[harmonic transition-state theory on rev-vdW-DF2] Al(N(CH3)2)2I(ad) → Al(N(CH3)2)2(ad) + I(ad) on Al3Ta(110) (Al-terminated) (remark: this method missed its lab check on barriers): 200 °C forward rate constant, log10(k/s⁻¹) = 8.3, 300 °C forward rate constant, log10(k/s⁻¹) = 9.1, 400 °C forward rate constant, log10(k/s⁻¹) = 9.7, log10 kb (s⁻¹ per site, unit coverages) at 300 °C = 11.9, log10 of the reactive sticking probability at 300 °C = 0.0